formula & system & method & remark & result \\
\hline
hydroxylated m-ZrO2(-111) with 4.5 × 10¹⁴ bridging OH/cm² & reaction O-H* + Ru(PhEt)(Et-chd) → O-Ru(PhEt)(Et-chd·H)* (Ru(PhEt)(Et-chd) = (1-ethyl-1,4-cyclohexadiene)(ethylbenzene)ruthenium), 1.33 nm² cell, gas at 10 Pa & transition-state theory on rev-vdW-DF2//r²SCAN+rVV10 & this method missed its lab check on sticking probabilities; a lower path may exist; with estimated vibrations & log k (base 10, k in s⁻¹) for the surface reaction from the adsorbed state at 250 °C -0.3 \\
a-Ta2O5 (4.7 OH/nm²) after the reaction O-H* + Ru(tmm)(CO)3 → O-Ru(CO)3(tmm·H)* & reaction Ru(CO)3(tmm·H)* + H2 → RuH(CO)3* + tmm·H2, 1.27 nm² cell, gas at 10 Pa & transition-state theory on HSE06-D3(BJ)//r²SCAN+rVV10 & not checked against measurements; one patch of a glass that a learned potential made; the slab has a lower form; with estimated vibrations & log k (base 10, k in s⁻¹) for the surface reaction from the adsorbed state at 250 °C -2.3 \\
clean tungsten (110) surface & reaction Mo(C6H6)2 → C12H11Mo* + H* (by C-H scission) at a full inhibitor layer of acetylacetone (enol) (bound by Hacac → C5H7O2* + ½ H2; 2.7 per nm²), 1.48 nm² cell, gas at 10 Pa & transition-state theory on optB88-vdW//r²SCAN+rVV10 & not checked against measurements; from a constrained structure, not a true saddle; the top may be a constrained point on the way into the layer; with estimated vibrations & log k (base 10, k in s⁻¹) for the surface reaction from the adsorbed state at 250 °C -19.7 \\
amorphous HfO2 with 6.7 OH per nm² & reaction O-H* + HfCp(NMe2)3 → O-Hf(C5H5)(NMe2)2* + HNMe2 (HfCp(NMe2)3 = (cyclopentadienyl)tris(dimethylamido)hafnium) at a full inhibitor layer of ethanethiol (bound by EtSH + OH* → C2H5S* + H2O; 3.3 per nm²), less one molecule per cell,, 1.19 nm² cell, gas at 10 Pa & transition-state theory on rev-vdW-DF2//r²SCAN+rVV10 & not checked against measurements; a lower path may exist; one patch of a glass that a learned potential made; with estimated vibrations & log k (base 10, k in s⁻¹) for the surface reaction from the adsorbed state at 250 °C -5.7 \\
non-crystalline SiO2 with 4.1 surface OH groups per square nanometer & reaction O-H* + MoO2Cl2 → O-MoO2Cl* + HCl at a full inhibitor layer of butylphosphonic acid (bound by BuPO3H2 + OH* → PC4H10O3* + H2O; 3.4 per nm²), less one molecule per cell,, 1.45 nm² cell, gas at 10 Pa & transition-state theory on rev-vdW-DF2//r²SCAN+rVV10 & not checked against measurements; an unconfirmed saddle; one patch of a glass that a learned potential made; the slab has a lower form; with estimated vibrations & log k (base 10, k in s⁻¹) for the surface reaction from the adsorbed state at 400 °C 5.2 \\
NH2/NH-terminated amorphous Si3N4 (4.3 NH2/nm², 4.3 NH/nm²) & reaction N-H* + Hf(MeCp)2Me(OMe) → N-Hf(MeCp)2Me* + MeOH (Hf(MeCp)2Me(OMe) = methoxo(methyl)bis(methylcyclopentadienyl)hafnium) at a full inhibitor layer of acetylacetone (enol) (bound by Hacac + NH2* → C5H7O2* + NH3; 3.4 per nm²), less one molecule per cell,, 1.16 nm² cell, gas at 10 Pa & transition-state theory on rev-vdW-DF2//r²SCAN+rVV10 & not checked against measurements; a higher saddle may lie on the way; a spectator ligand has slipped on or left its metal; its edge-sharing tetrahedra may be unusually reactive; one patch of a glass that a learned potential made; the slab has a lower form; with estimated vibrations & log k (base 10, k in s⁻¹) for the surface reaction from the adsorbed state at 250 °C -23.0 \\
clean molybdenum (110) surface & reaction SiMe3(NEt2) → SiMe3* + NEt2* (SiMe3(NEt2) = (diethylamino)trimethylsilane), 1.12 nm² cell, gas at 10 Pa & transition-state theory on rev-vdW-DF2//r²SCAN+rVV10 & this method missed its lab check on sticking probabilities; with estimated vibrations & log k (base 10, k in s⁻¹) for the surface reaction from the adsorbed state at 250 °C 6.7 \\
amorphous Al2O3 with 7.2 OH per nm² & reaction O-H* + MoO2Cl2 → O-MoO2Cl* + HCl at a full inhibitor layer of methanethiol (bound by MeSH + OH* → CH3S* + H2O; 4.5 per nm²), less one molecule per cell,, 1.11 nm² cell, gas at 10 Pa & transition-state theory on optB88-vdW//r²SCAN+rVV10 & not checked against measurements; an unconfirmed saddle; one patch of a glass that a learned potential made; the slab has a lower form; with estimated vibrations & log k (base 10, k in s⁻¹) for the surface reaction from the adsorbed state at 400 °C 2.6 \\
clean ruthenium (0001) surface & reaction Ru(dmbd)(CO)3 → C9H9O3Ru* + H* (by C-H scission; Ru(dmbd)(CO)3 = tricarbonyl(2,3-dimethylbutadiene)ruthenium), 1.01 nm² cell, gas at 10 Pa & transition-state theory on optB88-vdW//r²SCAN+rVV10 & r2SCAN+rVV10 missed its lab check on sticking probabilities; with estimated vibrations & log k (base 10, k in s⁻¹) for the surface reaction from the adsorbed state at 250 °C 10.6 \\
bare Cu(111) & reaction [C4H9S]* + Hf(NEtMe)4 → NEtMe* + [C4H9S]Hf(NEtMe)3* (Hf(NEtMe)4 = tetrakis(ethylmethylamido)hafnium) at a full inhibitor layer of butanethiol (bound by BuSH → C4H9S* + ½ H2; 6.1 per nm²), less one molecule per cell,, 1.48 nm² cell, gas at 10 Pa & transition-state theory on optB88-vdW//r²SCAN+rVV10 & not checked against measurements; a higher saddle may lie on the way; a surface atom is drawn up, over an unknown barrier; an inhibitor lifts off the surface, over an unknown barrier; an unconfirmed saddle; with estimated vibrations & log k (base 10, k in s⁻¹) for the surface reaction from the adsorbed state at 250 °C -6.0 \\
clean (100)-oriented TiN surface & reaction [C5H4N]* + Hf(NMe2)4 → NMe2* + [C5H4N]Hf(NMe2)3* (Hf(NMe2)4 = tetrakis(dimethylamido)hafnium) at a full inhibitor layer of pyridine (bound by pyridine → C5H4N* + ½ H2; 4.5 per nm²), less one molecule per cell,, 1.78 nm² cell, gas at 10 Pa & transition-state theory on rev-vdW-DF2//r²SCAN+rVV10 & not checked against measurements; from a constrained structure, not a true saddle; its electronic state is in doubt; with estimated vibrations & log k (base 10, k in s⁻¹) for the surface reaction from the adsorbed state at 250 °C -25.0 \\
non-crystalline TiO2 with 4.1 surface OH groups per square nanometer & reaction [C4H12NSi]* + Ru(tmm)(CO)3 → [C4H12NSi]Ru(tmm)(CO)2* + CO (Ru(tmm)(CO)3 = tricarbonyl(trimethylenemethane)ruthenium) at a full inhibitor layer of bis(dimethylamino)dimethylsilane (bound by SiMe2(NMe2)2 + H* → SiC4H12N* + C2H7N; 2.0 per nm²), less one molecule per cell,, 1.46 nm² cell, gas at 10 Pa & transition-state theory on rev-vdW-DF2//r²SCAN+rVV10 & not checked against measurements; an unconfirmed saddle; one patch of a glass that a learned potential made; with estimated vibrations & log k (base 10, k in s⁻¹) for the surface reaction from the adsorbed state at 250 °C -7.9 \\
Ge(100)-(2×1), with one H on each dimer atom & reaction PCl3 → PCl2* + Cl*, 1.28 nm² cell, gas at 10 Pa & transition-state theory on rev-vdW-DF2//r²SCAN+rVV10 & this method missed its lab check on sticking probabilities; a lower path may exist; a structure isn't fully relaxed; other bonds change too; the saddle may be that of another motion; with estimated vibrations & log k (base 10, k in s⁻¹) for the surface reaction from the adsorbed state at 250 °C -4.5 \\
clean platinum (111) surface & reaction Hf(NMe2)4 → Hf(NMe2)3* + NMe2* (Hf(NMe2)4 = tetrakis(dimethylamido)hafnium) at a full inhibitor layer of butanethiol (bound by BuSH → C4H9S* + ½ H2; 5.4 per nm²), less one molecule per cell,, 1.67 nm² cell, gas at 10 Pa & transition-state theory on rev-vdW-DF2//r²SCAN+rVV10 & not checked against measurements; a surface atom is drawn up, over an unknown barrier; an unconfirmed saddle; the inhibitors move aside, over an unknown barrier; with estimated vibrations & log k (base 10, k in s⁻¹) for the surface reaction from the adsorbed state at 250 °C -20.1 \\
pristine C54-TiSi2(001) & reaction Hf(NMe2)4 → Hf(NMe2)3* + NMe2* (Hf(NMe2)4 = tetrakis(dimethylamido)hafnium) at a full inhibitor layer of butanal (bound by butanal → C4H7O* + H*; 3.8 per nm²), less one molecule per cell,, 1.57 nm² cell, gas at 10 Pa & transition-state theory on rev-vdW-DF2//r²SCAN+rVV10 & not checked against measurements; from a constrained structure, not a true saddle; the inhibitors move aside, over an unknown barrier; the slab has a lower form; with estimated vibrations & log k (base 10, k in s⁻¹) for the surface reaction from the adsorbed state at 250 °C -11.6 \\